First-principles data

bare W(110) slab, one impact of a neutral 25 eV Ne atom, incidence along the surface normal, lateral distance 0.87 Å to an W atom at the top and 0.84 Å to an W atom 2.1 Å below the top, slab temperature 0 K
functional: r2SCAN molecular dynamics
remark: one trajectory, not a mean
kinetic energy E_k of Ne after scattering from the surface: 18.88 eV
percentage of initial kinetic energy retained by the reflected neon: 75.5 %
angle between the outgoing direction of the reflected Ne and the surface normal: 46 degrees
angle between the incoming and outgoing velocity vectors of the reflected neon: 134 degrees